Calculated properties

[r²SCAN+rVV10] slab model of the orthorhombic Pca21 HfO2 (110) surface (free-standing, 8 cation layers), polar axis c, with 3 HCl taken up on each face per 36 Å² cell (remark: not checked against measurements): γ_surf (mean of both faces, relative to the crystal and free HCl at 0 K) = -0.2 J/m^2, energy with respect to the bulk monoclinic (P21/c) phase and isolated HCl at 0 K = -24.6 meV per cation, total energy of the corresponding bulk phase relative to the bulk m-phase (P21/c) = 44.8 meV per cation, binding energy per adsorbed HCl relative to the pristine film (negative for favorable binding) = -1.759 eV
[r²SCAN+rVV10] m-ZrO2 (111) slab in vacuum (P21/c, 5 cation layers), with 4 HF taken up on each face per 49 Å² cell (remark: not checked against measurements): γ_surf (mean of both faces, relative to the crystal and free HF at 0 K) = -0.8 J/m^2, energy with respect to the bulk monoclinic (P21/c) phase and isolated HF at 0 K = -259.3 meV per cation, binding energy per adsorbed HF relative to the pristine film (negative for favorable binding) = -1.854 eV
[PBEsol on r²SCAN+rVV10 geometries] slab model of the orthorhombic Pca21 Hf0.5Zr0.5O2 (010) surface (free-standing, 12 cation layers), polar axis c, Hf and Zr in alternate planes, bare (remark: not checked against measurements): γ_surf (mean of both faces) = 1.8 J/m^2, E − E(bulk monoclinic P21/c) = 304.4 meV per cation, total energy of the corresponding bulk phase relative to the bulk m-phase (P21/c) = 55.2 meV per cation, magnitude of the vacuum-level step across the film = 0.00 eV
[r²SCAN on r²SCAN+rVV10 geometries] C2/m β-Ga2O3 as a free-standing (-201) film of 6 cation layers, indexed on a 12.2 × 3.0 × 5.8 Å cell, 2×1 cell, with 2 HCl taken up on each face per 45 Å² cell (remark: not checked against measurements): γ_surf (mean of both faces, relative to the crystal and free HCl at 0 K) = -0.3 J/m^2, energy relative to the bulk β (C2/m) phase and free HCl at 0 K = -62.0 meV per cation, binding energy per adsorbed HCl relative to the pristine film (negative for favorable binding) = -1.883 eV
[PBEsol on r²SCAN+rVV10 geometries] a free-standing (001) film of 3 cation layers cut from α-PbO2-type (Pbcn) TiO2, indexed on a 4.5 × 5.5 × 4.9 Å cell, bare (remark: not checked against measurements): γ_surf (mean of both faces) = 1.3 J/m^2, magnitude of the vacuum-level step across the film = 0.00 eV
[PBEsol on r²SCAN+rVV10 geometries] substrate-free film with 6 layers of cations cut parallel to (001) from a theta-phase Al2O3 crystal (C2/m), indexed on a 11.8 × 2.9 × 5.6 Å cell, 2×1 cell, with 2 NH3 taken up on each face per 34 Å² cell (remark: not checked against measurements): γ_surf (mean of both faces, relative to the crystal and free NH3 at 0 K) = 0.4 J/m^2, 0 K formation energy E_f relative to bulk corundum (R-3c) and NH3(g) = 161.3 meV per cation, energy of the crystal that it was cut from relative to the bulk α (corundum, R-3c) phase = 94.7 meV per cation, binding energy per adsorbed NH3 relative to the pristine film (negative for favorable binding) = -2.110 eV
[PBEsol on r²SCAN+rVV10 geometries] 10-cation-layer free-standing (11-20) slab of hexagonal wurtzite AlN (P63mc), at -2% biaxial strain, bare (remark: not checked against measurements): γ_surf (mean of both faces, relative to the equally strained crystal) = 2.6 J/m^2, energy relative to the bulk wurtzite (P63mc) phase without strain = 436.0 meV per cation, energy of the equally strained crystal that it was cut from relative to the bulk wurtzite (P63mc) phase without strain = 27.8 meV per cation, magnitude of the vacuum-level step across the film = 0.00 eV
[DFT (PBEsol)] Ru (space group P63/mmc), (4-1-30) facet, unreconstructed, terrace ending in a close pair of planes, vicinal to (10-10), second lowest-energy edge termination in PBEsol, whose least coordinated atom is Ru with 5 neighbours (remark: not checked against measurements): γ_surf = 3.8 J/m^2
[optB88-vdW//rev-vdW-DF2] PdAl (space group P213), (201) facet, outer planes as cut: Al/Al/Al/Al at depths of 0.0/0.3/0.7/1.0 Å (remark: not checked against measurements): γ_surf (at mid-range chemical potentials) = 1.8 J/m^2
[DFT (PBEsol)] Cu (space group Fm-3m), (553) facet, unreconstructed, vicinal to (111) (remark: not checked against measurements): γ_surf = 1.8 J/m^2 [observed: Cu (Fm-3m): mean surface energy 1.6 J/m² (just below melting point, approximate)]
[r²SCAN on r²SCAN+rVV10 geometries] 3-cation-layer free-standing (11-20) slab of hexagonal wurtzite GaN (P63mc), bare (remark: not checked against measurements): γ_surf (mean of both faces) = 2.1 J/m^2, energy above the bulk wurtzite phase (P63mc) = 1221.0 meV per cation, magnitude of the vacuum-level step across the film = 0.00 eV
[DFT (PBEsol)] Ir (space group Fm-3m), crystal surface cut parallel to the (5 -1 1) plane, unreconstructed, vicinal to (100) (remark: not checked against measurements): γ_surf = 3.4 J/m^2